DFT results

DFT (PBEsol) run on BiCu2In2Sb (P-4m2, #115) (remark: doubtful) finished: density of states within about 0.4 eV of the Fermi energy = 0.492 states/eV per atom
DFT (PBEsol) run on Sr2Ga2Ge (C2/m) finished: enthalpy of formation = -0.53 eV/atom
r2SCAN meta-GGA run on PtCo2Te6(11-20) surface (P-31m, #162), 6.7 Å thick layer (remark: doubtful) finished: density of states within about 0.2 eV of the Fermi energy = 0.761 states/eV per atom
DFT-LDA run on InAgAu(110) surface (I4mm, #107), 6.7 Å thick layer finished: vacuum work function = 4.45 eV
EAM (force field) run on Ag7Cu (Cmmm), (100) surface, 11.7 Å film finished: surface energy γ = 1.05 J/m2
AM05 run on In4Ag2PdLa(10-10) surface (R-3m, #166), 6.7 Å thick layer finished: density of states within about 0.2 eV of the Fermi energy = 0.587 states/eV per atom
r²SCAN+D3(BJ)-ATM run on MgCd5Te6 (Cm), (010) surface, 13.7 Å film finished: conduction band minimum below the vacuum level = 3.77 eV
HSE06+D3(BJ) run on Te2As2S (P-1, #2), nanosheet, 1 monolayer finished: theoretical band gap = 0.71 eV